First-principles data

FePO4 in Cc / r2SCAN+U / density 2.90 g/cm³ / energy above competing phases 28 meV/atom [experiment: FePO4 (α, P3121): density 3.05 g/cm³ (298 K, average of five determinations, crystal structure)]
EuIr4B4 in P42/n / PBE / bulk modulus 224 GPa
La2GaAlO6 in P21/c / r²SCAN / formation energy -3.3 eV per atom
NaOH in Amm2 / HSE06 / computed least direct gap 5.27 eV
LiVTe2 in P-3m1 / r²SCAN / density 5.56 g/cm³ / energy above competing phases 32 meV/atom / cohesive energy 3.48 eV/atom / states at Fermi level 0.79 per eV per atom
CuInP2Se6 in P-31c / r²SCAN / net magnetic moment 0.0 μB per atom
SrRh4P3 in P4/mmm / r²SCAN / computed band gap 0.0 eV
cubic K2ReCl6 / r2SCAN+rVV10 / density 3.45 g/cm³ / cohesive energy 3.60 eV/atom [experiment: density 3.34 g/cm³ (298 K)]
BeCN2 in Cmme / r²SCAN / density 1.75 g/cm³ / cohesive energy 5.70 eV/atom
KNi2CrO6 in P-31m / r2SCAN+rVV10 (remark: the magnetic order is undecided) / largest atomic moment 2.14 μB / magnetisation 0.27 T / lead of parallel spins over the best other order 0.0 meV per magnetic atom
CsInCrSe3 in Cmcm / r2SCAN+rVV10 / net magnetic moment 0.0 μB per atom
SrMn3Cu2Bi4 in P-3m1 / r²SCAN / formation energy -0.2 eV per atom
ZnGaSbTe in P3m1, start: r²SCAN / G₀W₀@r2SCAN / least direct gap by G0W0 from r2SCAN 0.91 eV / excess of the least direct gap over the band gap by G0W0 from r2SCAN 0.00 eV
GdMoC2 in P63/mmc / LDA / volume 13 Å³ per atom
Ca2AuSb in Fm-3m / r2SCAN+rVV10 / formation energy -1.0 eV per atom
HeAlF3 in Pm-3m / DD-r2SCANH / excess of the least direct gap over the band gap by DD-r2SCANH 0.80 eV